DFT results

orthorhombic nickelous sulfate (NiSO4) [No. 63], temperature: 300 / Boltzmann equation in PET-OMat, on a structure that the potential relaxed and DFT didn't / average phonon thermal conductivity at 300 K from Boltzmann transport with an ML potential: 7.49 W/(m·K) / maximum directional lattice thermal conductivity κ_lat at T = 300 K (BTE with MLIP force constants): 9.12 W/(m·K) / LTC in the most thermally resistive direction at 300 K from the phonon Boltzmann equation with MLIP force constants: 6.04 W/(m·K) / MLIP-based Boltzmann-transport lattice thermal conductivity anisotropy (highest/lowest direction) at 300 K: 1.51 / average lattice thermal conductivity without isotope scattering at 300 K from the Boltzmann transport equation with a machine-learned interatomic potential: 7.61 W/(m·K) / mean frequency-normalised phonon linewidth at 300 K from MLIP-based Boltzmann transport: 1.54 %
A-site-ordered quadruple perovskite PbHg3Ti4O12 [No. 204] / r2SCAN / average volume per atom: 11.6 Å³/atom